DFT results

Compound, Space group, System, Functional, Electronic density of states near the Fermi level (within about 0.2 eV) [states/eV per atom]
MgLaNi₂Sb₂, "P-3m1, #164", on the lattice of MgLaNi2As2, HSE06 hybrid DFT, 0.321
Hf2PtNi3Al2, P3m1, -, HSE06 hybrid DFT, 0.431